Crystal; System; Method; Remark; Result
hydrogen-passivated (2×1) reconstruction of the silicon (001) surface, outside the reaction site; reaction Br* + H* → HBr(g) (recombinative desorption) at the two atoms of one dimer (Si-Br and Si-H), 2.36 nm² simulation cell; HSE06-D3(BJ)//r2SCAN+rVV10 with a ωB97M-V cluster correction; "r2SCAN+rVV10 missed its lab check on barriers; a lower path may exist"; energetic span of the reaction path, desorption included (largest rise from any state to a later one) 3.21 eV
reaction in water of the H2F3⁻ anion with the silicon nitride model compound Si(NH2)2F-NHSiH3 to break the Si–N bond; 3 added explicit waters, c(etchant) = 1 mol/L, along the associative path; ωB97M-V/C-PCM//B3LYP-D4; this method missed its lab check; Gibbs free energy of the product complex relative to the separated reactants at 25 °C -60.7 kJ mol⁻¹
surface reaction RuO(acac)(ads) → Ru(acac)(ads) + O(ads) on Ru(0001); acac: acetylacetonate; rev-vdW-DF2; -; "transition-state Ru–O bond length for the bond being broken 2.54 angstrom; imaginary frequency of the transition state (magnitude, rigid slab) 187 cm^-1; net Bader charge of the adsorbate at the transition state -0.82 e; ΔZPE‡ (forward) 0.02 eV"
beta-silicon nitride; iridium on the silicon site, spin magnetic moments of 1 and 2 μB in charge states 0 and -1, respectively; HISS + one-dimensional multiphonon theory with HSE06 coupling; "the spin is unsure; from an extrapolated curve; other routes probably dominate; such values missed their lab check badly, and real capture can be far faster"; direct multiphonon hole capture cross-section at 300 K, charge state -1 3e-24 cm²